Computed values

Cs₃Li₃Fe₃AsS₅ (#1), distant pair by r2SCAN -> total spin magnetic moment of the cell 22 Bohr magnetons, max. atomic spin moment ms 3.386 Bohr magnetons, E_int of the pair (< 0 for attraction) -0.033 eV
Y₆C₂PS₃(010) surface (#12), 5.6 Å thick film by r2SCAN -> mean nearest-neighbour distance 2.485 angstrom, film thickness (nucleus to nucleus) 4.056 angstrom, shortest interatomic distance 2.293 angstrom
SrCu₂Al₃ (#63), neutral Bᵢ, pure-element reservoirs, 24-atom supercell by HSE06 (remark: doubtful: it includes the strain energy of another functional's geometry) -> E_f 1.75 eV
Hf₃Ru₂Pd, (101) slab, approx. thickness: 12 Å, orientation: {310} (parent cubic basis), substitution: Os for outermost Ru by r2SCAN -> WF 3.73 eV
Cs₂MnBr₆ (#225) by HISS -> calculated band gap 1.45 eV
Sr6ZnBi2 (P-62m) by PBEsol -> lattice parameter a 8.820 angstrom, lattice parameter c 4.970 angstrom, calculated density 5.004 g cm⁻³, mean nearest-neighbour distance 3.431 angstrom, shortest interatomic distance 3.319 angstrom
Rb₄GaI₅(110) surface (#79), 15.9 Å thick film by LDA -> EA 1.36 eV
ZnIn₃AsTe₄ (#1), Al_Zn, 1/4 substitution by HSE06 (remark: doubtful: the k-mesh, or the interpolation on it, may be too coarse) -> calculated largest energy gap near the Fermi level 1.307 eV
SrNiGe₃ (#107) by r2SCAN+rVV10 -> density of states within about 0.4 eV of the Fermi energy 0.320 states/eV per atom
Sc₆Au₅Ag (#65) by SevenNet-0 (machine-learned potential) -> volume per atom 19.9 A^3/atom
Ag2SeS3Ta2O14 (Pm) by r2SCAN+D3(BJ) (remark: doubtful) -> me* 1.77 m_0
ZnPb₂SnSe₂S₂ (#11) by PBEsol -> me* 0.31 m_0